| formula | space group | method | net magnetization [μ_B/atom] |
|---|---|---|---|
| trigonal AcClN2Sr2 | P-3m1, #164 | DFT (r2SCAN) | 0.0 |
| rhombohedral Ca2NaO6Re | R-3, #148 | DFT (r2SCAN) | 0.0 |
| hexagonal BaCsSb | P6_3/mmc, #194 | r²SCAN+rVV10 | 0.0 |
| AcB6 | Pm-3m | DFT (PBEsol) | 0.0 |
| cubic ClRhS | F-43m, #216 | DFT (r2SCAN) | 0.0 |
| monoclinic Bi3BrI | C2/m, #12 | r²SCAN+rVV10 | 0.0 |
| cubic Cl6Cs2Ge | Fm-3m, #225 | rev-vdW-DF2 | 0.0 |
| rhombohedral N2SnSr | R-3m, #166 | hybrid DFT (HSE06) | 0.0 |
| orthorhombic Br2F2Mo | Cmmm, #65 | rev-vdW-DF2 | 0.2 |
| low kalsilite (AlKO4Si) | - | DFT (r2SCAN) | 0.0 |
| YCoAlSi | Cmcm | DFT (PBEsol) | 0.0 |
| orthorhombic Cu3NiSi4Y4 | Pmm2, #25 | DFT (r2SCAN) | 0.0 |